We ran r2SCAN on LuGaO (P4/nmm) and found that its calculated E_gap is 0.00 eV. When tetragonal Zr₁₀MoBi₅ (I422) is calculated with PBEsol+DMFT at 600 K with a fixed double counting, paramagnetic, the energy gap from paramagnetic DMFT is 0.0 eV, the mass renormalisation factor within DMFT is 1.01, the Sommerfeld coefficient γ per formula unit from DMFT is 39.2 mJ/(mol K²), the largest unscreened (instantaneous) local moment along one axis within DMFT is 1.77 μB and the max. long-lived local moment mz (DMFT, PM phase) is 0.10 μB. We ran r2SCAN on the (001) surface of monoclinic Ba₂Sr₂MnFeTaWO₁₂ (Cc) (remark: may be polar) and found that its surface energy per unit area is 1.01 J m⁻². When monoclinic ScAl₄Bi₄ (P2₁/m) is calculated with r2SCAN+rVV10, the net magnetization is 0.00 μB per atom.